Simulation summary

HSE12 gives the (100) face of ScLuO₃ (Pnma) (5.6 Å film) an electron affinity χ of 2.24 eV.
WC predicts that the (001) face of CrHf₂N₃ (Immm) (9.2 Å film) has a magnetic moment of 0.42 Bohr magnetons per atom.
BEEF-vdW gives the (110) surface of Fe8Ga (I4/mmm) (6.0 Å film) a work function φ of 4.87 eV.
GGA-PBEsol gives ZnMgSe₂ (I4̄2d) an E_f of -0.93 eV atom⁻¹.
r²SCAN gives MnFe2Ni3 (P4/nmm) (remark: doubtful: it relaxed to a cell whose proportions differ from the given one's by over 8%) a mean density of states in a window of roughly ±0.4 eV centred on E_F of 0.647 states/eV per atom, a spin polarization near E_F of -55.49 % and a maximum spin magnetic moment on a single atom of 3.653 Bohr magnetons.
HISS+SOC gives the (110) surface of MgYHgTl (F-43m) (12.7 Å film) (remark: doubtful: it includes the strain energy of another functional's geometry) a surface energy σ of 0.78 J/m².
r²SCAN predicts that a neutral In self-interstitial (Inᵢ) in In₂Sc₆O (Fm3̄m) (36-atom cell) has a maximum host-atom displacement of 1.270 Å.
r2SCAN+SOC gives the (10-11) surface of Ba2Au3 (R-3m) (12.2 Å film) a work function φ of 1.91 eV.
r²SCAN gives the (101̄0) face of In₆PtSr₂ (P3̄m1) (22.8 Å film) a surface energy σ of 0.54 J/m².
MACE-MPA-0 (machine-learned potential) predicts that PbCaTeS (P4/mmm) has a G_VRH of 23.23 GPa, an isotropic Young's modulus in the Voigt–Reuss–Hill (VRH) scheme of 59.39 GPa, a c11 of 73.77 GPa, a c12 of 37.78 GPa, a c13 of 20.73 GPa and a c33 of 96.35 GPa.
r²SCAN gives Bi₂RhCa (P4/nmm) a mean density of states in a window of roughly ±0.2 eV centred on E_F of 0.674 states/eV per atom.
r²SCAN gives Ga₃AlCu₈Y₂ (P4̄m2) a density of 7.464 g/cm³, an average nearest-neighbor distance ⟨d_NN⟩ of 2.499 Å, a cell length a of 6.372 Å, a c-axis lattice parameter of 5.054 Å, an average distance from Al to its 10 nearest neighbors of 2.608 Å and an average distance from Ga to its 10 nearest neighbors of 2.620 Å.
GGA-PBEsol predicts that Ti2Nb3N5 (C2/m) has an atomic volume of 10.0 Å^3/atom.
HSE gives Si on the Ge site (Si_{Ge}) in monoclinic In₂Ge₂O₇ (16.7% Si) a computed widest gap in the density of states around E_F of 4.019 eV and a computed HOMO-LUMO energy gap ΔE_HL of 4.019 eV. As measured, undoped In2Ge2O7 (C2/m) has a band gap of 4.43 eV.
HSE gives Si on the C site (Si_{C}) in Zr₃C₂S (P6₃/mmc) (1 in 16) an energy of substitution of 2.49 eV.
optB86b-vdW predicts that the (110) face of Al₄Ni (I4/mmm) (7.8 Å film) has a work function φ of 4.63 eV.